oxygen on Sc(0001) at +2% strain by BEEF-vdW (Quantum ESPRESSO, free layers: 2, k points: 12, layers: 4) -> E_ads(O) at 1/4 ML -6.39 eV, differential O chemisorption energy (1/4 → 1/2 ML) -6.36 eV
oxygen on Ir(111) by r²SCAN (VASP, four layers) -> E_ads(O) at 1/4 ML -1.69 eV, work-function change Δφ at 1/4 monolayer 0.21 eV
+3% strained Ni/Ni/Co(0001) slab with adsorbed O atoms by HSE06 (our DFT code) -> E_ads(O) at 1/4 ML -2.18 eV, differential O chemisorption energy (1/4 → 1/2 ML) -1.53 eV, work-function change Δφ at 1/4 monolayer 1.41 eV
O-covered Tc–W–Tc(0001) surface under a strain of +7.5% by the mean of r²SCAN and BEEF-vdW -> E_ads(O) at 1/4 ML -3.97 eV, differential O chemisorption energy (1/4 → 1/2 ML) -3.74 eV, differential adsorption energy of oxygen on going from 1/2 to 1 monolayer -2.67 eV, work-function change Δφ at 1/4 monolayer 0.18 eV, wavenumber of the perpendicular mode of adsorbed O at 1/4 ML 446 cm^-1, energy to exchange the top two layers with adsorbed oxygen -0.097 eV/atom
atomic oxygen on the Re monolayer supported on Pt(111) at a strain of +3% by BEEF-vdW (VASP, free layers: 2, k points: 12, layers: 4) -> E_ads(O) at 1/4 ML -3.71 eV, differential O chemisorption energy (1/4 → 1/2 ML) -3.43 eV
oxygen adsorbed on a single atomic layer of niobium on molybdenum (110) by the mean of r²SCAN and BEEF-vdW -> E_ads(O) at 1/4 ML -4.79 eV, differential O chemisorption energy (1/4 → 1/2 ML) -4.30 eV, differential adsorption energy of oxygen on going from 1/2 to 1 monolayer -3.48 eV, work-function change Δφ at 1/4 monolayer -0.05 eV, wavenumber of the perpendicular mode of adsorbed O at 1/4 ML 497 cm^-1, energy to exchange the top two layers with adsorbed oxygen 0.35 eV/atom
oxygen on Ti(0001) at +1% strain by HSE06 (our DFT code, free layers: 2, k points: 12, layers: 4, vacuum ang: 18) -> E_ads(O) at 1/4 ML -6.42 eV, work-function change Δφ at 1/4 monolayer -0.33 eV
oxygen on a monolayer of Cu on Cu on Co(0001) at +7% strain by the mean of r²SCAN and BEEF-vdW -> E_ads(O) at 1/4 ML -1.80 eV, differential O chemisorption energy (1/4 → 1/2 ML) -0.6 eV, differential adsorption energy of oxygen on going from 1/2 to 1 monolayer 0.86 eV, energy to exchange the top two layers with adsorbed oxygen 0.00 eV/atom